{"compound": "one Zn atom on a free-standing octahedral (1T) TiS₂ monolayer missing one S atom from the upper face and a nearest S atom from the lower face", "system": "landing site, 46 atoms in the sheet supercell", "method": "r2SCAN+rVV10", "adatom-side work function [eV]": 5.37}
{"compound": "amorphous Ga-Zn-O with Ga:Zn = 5:1", "system": "Ga atom (neighbours O at 1.80, 1.83 and 1.89 Å; nearest metal Ga at 2.74 Å; 1.8 Å from the defect) with the most spin in its sphere at an O vacancy holding one H (charge 0; as H on metal; the missing O was bonded to 3 Ga; nearest metals Ga at 1.6 Å, Ga at 1.8 Å, Ga at 2.0 Å, Ga at 3.5 Å and Ga at 3.5 Å)", "method": "HSE06 on r2SCAN geometries", "remark": "a learned potential made the glass; the structure isn't a minimum in HSE06; this form is never the stable one in HSE06", "atomic s spin population ρ_s in the PAW sphere [electrons]": 0.079, "p contribution to the atom's net spin in its projector augmented-wave (PAW) sphere [electrons]": 0.110, "d component of the site-projected spin magnetisation (PAW sphere) [electrons]": 0.012}
{"compound": "step in which adsorbed N₂H₄ and adsorbed F react to give adsorbed NH₂NH and adsorbed HF on W(110)", "method": "harmonic transition-state theory on r2SCAN+rVV10//rev-vdW-DF2", "remark": "the same calculation in rev-vdW-DF2 missed its lab check on barriers; a lower minimum lies just before the saddle", "log10 of the forward reaction rate per site in s⁻¹ at unit coverages and 200 °C": 4.7, "log10 of the forward reaction rate per site in s⁻¹ at unit coverages and 300 °C": 6.3, "log10 of the forward reaction rate per site in s⁻¹ at unit coverages and 400 °C": 7.4}
{"compound": "the aqueous half-reaction [AuCl(OH)(H2O)2]⁺ + 2 e⁻ ⇌ [AuCl(OH)]⁻ + 2 H2O", "method": "PBE0-D3(BJ)/SMD//B3LYP-D4 with no outer waters and a literature proton hydration energy", "remark": "the same calculation in ωB97M-V/SMD missed its lab check; the method's mean absolute error on like measurements is 0.38 V", "standard reduction potential vs. SHE [V]": 1.36}
{"compound": "CCC* on Si-terminated Mo₃Si(110)", "method": "rev-vdW-DF2", "net Bader charge of the adsorbate [e]": -2.20, "work function shift on adsorption at 1 adsorbate per 1.35 nm² [eV]": 0.06, "harmonic ν_max of the adsorbate [cm-1]": 1716}
{"compound": "gas-phase dissociative electron attachment e⁻ + Me2S → CH3SCH2 + H⁻", "system": "parent molecule: dimethyl sulfide", "method": "r2SCAN-D4//ωB97X-D3(BJ)", "remark": "not checked against measurements", "thermodynamic threshold energy at 0 K [eV]": 3.06}
{"compound": "Mo(CO)(NO) adsorbed on the Mo (111) facet", "method": "rev-vdW-DF2", "remark": "this method missed its lab check; some starts fell apart, so it may be short-lived", "formation energy referenced to solid Mo and gas-phase CH₄, H₂O, NH₃ and H₂ [eV]": 1.62}
{"compound": "bare Pt(111) slab", "system": "surface Pt atom (bonded to 9 Pt, and to C of the adsorbate; 0.1 Å above the adsorbate-free surface's top heavy atom) beside the adsorbed product of the step RuCp2 → C10H9Ru* + H* (RuCp2 dissociates at a C-H bond of a ring), surface concentration Γ = 0.94 nm⁻²", "method": "r2SCAN on r2SCAN+rVV10 geometries", "remark": "the program warned about the relaxation's electronic state; the product may have lower forms", "net Bader charge of the platinum atom in the ground state [e]": 0.08, "Bader atomic charge q(Pt) in the core-hole final state, hole charge counted [e]": 0.10}
{"compound": "initially clean Ge(100)-p(2×2) with buckled dimers after adsorption of 12.5 O atoms per nm²", "system": "reaction 1/2 O2(g) → O(surface), lateral cell area of 1.28 nm²", "method": "RPBE//r2SCAN+rVV10", "remark": "r2SCAN+rVV10 missed its lab check on metals; a rebuilt layer, which a real surface needn't reach", "coverage-averaged reaction energy, 0 → this coverage [eV]": -2.32, "coverage-averaged reaction energy, 9.4 nm⁻² → this coverage [eV]": -2.16}
{"compound": "reactant complex of the gas-phase oxidative addition Ir(MeCp) + HCl → IrH(MeCp)Cl", "system": "triplet multiplicity", "method": "r2SCAN-D4//ωB97X-D3(BJ)", "remark": "not checked against measurements; strong spin-orbit coupling is left out", "enthalpy relative to the separated reactants at 298 K [kJ mol⁻¹]": -87.5}
{"compound": "proton bound to O at the 180° domain wall on (11-20) in R3c LiNbO3", "system": "Y domain wall, defect in charge state +1 at fractional (0.25, 0.625, 0.875) of the non-polar rhombohedral parent cell, 82 Å² of wall area per defect", "method": "r2SCAN+rVV10", "remark": "not checked against measurements; the defect changes its form as the wall passes; uncorrected for its images' field, which can attract the wall", "defect binding energy at the domain wall, where positive values favor binding [eV]": 0.060, "absolute energy difference between the two domains [eV]": 0.017}
{"compound": "Mo(110)/m-ZrO₂(001) (P21/c)/Mo(110) capacitor under short-circuit boundary conditions", "system": "8 cation planes thick, clamped to the polar phase's lattice, twofold axis a along the polar phase's long axis, bcc Mo strained to fit the film, abrupt single-domain model", "method": "LDA on r2SCAN+rVV10 geometries", "remark": "not checked against measurements", "E − E_polar for the same capacitor stack [meV per formula unit]": -7, "part of the energy relative to the polar capacitor that comes from the two interfaces and the field [J/m²]": 0.29}
{"compound": "encounter complex in the gas-phase protolytic reaction of MoOCl₄ with CH₃OH yielding MoO(CH₃O)Cl₃ and HCl", "system": "2S+1 = 1", "method": "ωB97M-V//ωB97X-D3(BJ)", "remark": "not checked against measurements", "enthalpy relative to the separated reactants at 298 K [kJ mol⁻¹]": -67.8}
{"compound": "the gas-phase dissociative electron attachment e⁻ + SeH(iPr) → SeH + iPr⁻", "method": "B2GP-PLYP-D3(BJ)//ωB97X-D3(BJ)", "remark": "not checked against measurements", "thermodynamic threshold energy at 0 K [eV]": 2.87}
{"compound": "low-cristobalite SiO₂(101) carrying 4.9 single silanol (≡Si–OH) sites per nm²", "system": "etch step (*O)SiF3 + CH3F(g) → *OCH3 + SiF4(g) (CH3F breaking the last Si-O back bond; once the site has reacted with 2 HF), periodic slab with a lateral area of 1.63 nm²", "method": "r2SCAN+rVV10", "dipole moment change Δμ_z per cell (z pointing out of the surface, after minus before the step, any volatile product removed) [e Å]": 0.40}
{"compound": "the gas-phase reaction ZrCl(OH)3 → ZrCl(OH)2 + OH", "method": "a collision-limit estimate on ωB97M-V//PBE0-D3(BJ)", "remark": "not checked against measurements", "log10 of an upper bound on the high-pressure rate constant in s⁻¹ at 200 °C": -40.3, "log10 of an upper bound on the high-pressure rate constant in s⁻¹ at 300 °C": -30.3, "log10 of an upper bound on the high-pressure rate constant in s⁻¹ at 400 °C": -23.3}
{"compound": "rhombohedral AlF₃", "system": "silicon atom occupying an aluminum lattice site, best-case growth conditions for incorporation, μ_Si = 0 eV and μ_Al = -2.8 eV with the elemental standard states as zero", "method": "r2SCAN with HSE06 band edges", "remark": "not checked against measurements", "E_form at the VBM (q = +1) [eV]": -5.58, "E_form at the VBM (q = 0) [eV]": 3.82, "E_form at the VBM (q = -1) [eV]": 12.01, "ΔH_f (E_F = E_VBM + E_g/2) [eV]": -0.32}
{"compound": "a C dangling bond (backed by three Si) near the interface of SiO2 on the polar faces of 4H-SiC (model 3)", "system": "0.8 Å into the 4H-SiC from interface 2, the C face, (000-1), of 4H-SiC against SiO2, total charge +1, reaction: C-H → bare C + H in a nearby bond", "method": "r2SCAN meta-GGA", "remark": "one path at one site in one model; the bonds that change differ from those named; the same calculation in HSE06 missed its lab check", "energy of the transition state relative to the neutral passivated site alone and a hole at the valence edge of 4H-SiC [eV]": 3.40, "energy of the final state relative to the neutral passivated site alone and a hole at the valence edge of 4H-SiC [eV]": 2.61}
{"compound": "reaction Ru(EtCp)(dmpd)(g) + 14 HCOOH(g) → Ru(s) + 28 CO(g) + 24 H2(g)", "system": "dmpd: 2,4-dimethylpentadienyl", "method": "optB88-vdW//rev-vdW-DF2", "remark": "this method missed its lab check, putting depositions too far uphill", "reaction energy (electronic) [eV]": 32.92, "Gibbs free energy of reaction at 200 °C and 1 bar partial pressure of each gas [eV]": 2.22, "Gibbs free energy of reaction at 300 °C and 1 bar partial pressure of each gas [eV]": -2.89, "Gibbs free energy of reaction at 400 °C and 1 bar partial pressure of each gas [eV]": -8.03}
{"compound": "gas-phase ion-pair formation e⁻ + ZrCl(OMe)2 → Zr(OMe)2⁺ + Cl⁻ + e⁻", "method": "CCSD(T)//ωB97X-D3(BJ)", "remark": "not checked against measurements", "thermodynamic threshold energy at 0 K [eV]": 7.71}
{"compound": "the transition state in the aqueous cleavage of the Si-C bond of Si(OH)3-CH2Cl (a cluster model of a low-k film, as made or after a plasma) by acid hydrolysis with H3O⁺", "system": "3 further explicit waters, etchant at 1 mol/L, direct path with no adduct; at this point: Si-O forms, Si-C breaks and 2 H transfers", "method": "B3LYP-D4/C-PCM", "length of the Si–C bond to the leaving group [Å]": 2.299, "abs(ν_imag) [cm-1]": 1324, "interatomic distance r(Si-O) for the developing bond [Å]": 1.834, "entering group–reaction centre–leaving group angle [°]": 174}
{"compound": "In dangling bond with two P and one O back bonds near the interface between HfO₂ and In-terminated InP(001)", "system": "0.9 Å into the InP from interface 2, the lower cation-terminated (001) face of InP against HfO2, total charge +1, reaction: In-H + H on an anion → bare In + H2", "method": "HSE06 hybrid DFT", "remark": "one path at one site in one model; not checked against measurements", "forward activation energy [eV]": 0.08, "E_TS − E_FS [eV]": 0.74, "total-energy change from initial to final state [eV]": -0.66}
{"compound": "an O vacancy in a stack of orthorhombic Hf0.5Zr0.5O2 between TiN(111) electrodes with 5.6 more O per nm²", "system": "8.9 Å from the electrode's outer plane at interface 1, in the orthorhombic Hf0.5Zr0.5O2, at a site bonded to 2 Hf + 2 Zr, 6.3×10¹³ per cm²", "method": "LAK", "remark": "one site in one model", "defect-induced gain in Bader electrons of the electrode": 0.01}
{"compound": "amorphous oxide with a metal composition of In:Ga:Zn = 4:1:1", "system": "O atom (neighbours Ga at 1.85 Å (which has 4 O), In at 2.15 Å (6 O), In at 2.20 Å (5 O), In at 2.54 Å (6 O)), sample 1, generated by quenching, no defect introduced, smeared by 1 eV, energy axis anchored to the peak position measured for ZnO", "method": "r2SCAN with a full core hole", "remark": "such values missed their lab check; a learned potential made the glass", "photon energy at which the O K-edge absorption cross section first reaches 0.25 Mb [eV]": 531.80, "normalized first moment of the O K-edge XAS spectrum over 528–548 eV [eV]": 538.37, "photon energy of the 1st of 2 absorption maxima at the oxygen K edge [eV]": 533.5, "O K-edge XAS peak position (peak 2 of 2) [eV]": 538.6}